Calculated properties

The (010) facet of AlBiTe3 in No. 11 (16.6 Å film) was studied in LDA, where its CBM depth below vacuum equals 4.44 eV.

Within HSE06, the (110) surface of FrTlCl3 in Fm-3m (11.7 Å film) is found to have a CBM depth below vacuum of 4.68 eV.

The (100) facet of AsFSrZn in No. 129 (4.1 Å film) was studied in vdW-DF-C09, where its CBM depth below vacuum equals 2.89 eV.

The (110) facet of cubic AuBiCa (4.8 Å film) was studied in r2SCAN+SOC, where its CBM depth below vacuum equals 3.26 eV.

Within HSEsol, the (100) surface of HgP2 in P43212 (7.9 Å film) is found to have a CBM depth below vacuum of 4.71 eV.

The (010) surface of Pb3Zn2S5 in C2/m (8.2 Å film) was studied in PBEsol, where its CBM depth below vacuum equals 3.63 eV.

Within rev-vdW-DF2, an isolated sheet of AuGaTe2 in No. 72 (1 layer) is found to have a CBM depth below vacuum of 4.34 eV.

Within HISS, the (100) surface of AgHg2AlS4 in I-42m (5.8 Å film) is found to have a CBM depth below vacuum of 3.86 eV.